First-principles data

Calculations on tetragonal AlCuV (P4/nmm) with PET-OMAD-S (machine-learned potential) yield a formation energy from the elements of -0.19 eV/atom.
With SOGGA, we obtain for CaPdGe2 (Cmcm) (remark: doubtful: it includes the strain energy of another functional's geometry) a formation energy from the elements of -0.67 eV/atom.
Calculations on rhombohedral AlZn8Pt6 (R-3) with r2SCAN+rVV10 yield a formation energy from the elements of -0.50 eV/atom.
Calculations on Ga3NP2 (Imm2) with r2SCAN+rVV10 yield a formation energy from the elements of -0.44 eV/atom.
With vdW-DF-C09, we obtain for orthorhombic IrScY (Pnma) (remark: doubtful: it includes the strain energy of another functional's geometry) a formation energy from the elements of -0.79 eV/atom.
With LDA, we obtain for cubic GaAl3Mn4Ir4Fe4 (P-43m) (remark: doubtful) a formation energy from the elements of -0.21 eV/atom.
With PBEsol, we obtain for orthorhombic Al5N2AsSb2 (Imm2) a formation energy from the elements of -0.46 eV/atom.
With SevenNet-0 (machine-learned potential), we obtain for orthorhombic Sn2Sr3GeF18 (Immm) a formation energy from the elements of -3.04 eV/atom.
Calculations on monoclinic PdHfSi (P21/m) with rev-vdW-DF2 (remark: doubtful: it includes the strain energy of another functional's geometry) yield a formation energy from the elements of -0.97 eV/atom.
Calculations on trigonal GaInHf6N (P3m1) with rVV10 yield a formation energy from the elements of -0.48 eV/atom.
Calculations on tetragonal RhIrLaSb2 (P4/nmm) with r2SCAN+SOC (remark: doubtful: it includes the strain energy of another functional's geometry) yield a formation energy from the elements of -0.86 eV/atom.
Calculations on monoclinic Cr3VNb2W2C6 (Pm) with PBEsol yield a formation energy from the elements of -0.23 eV/atom.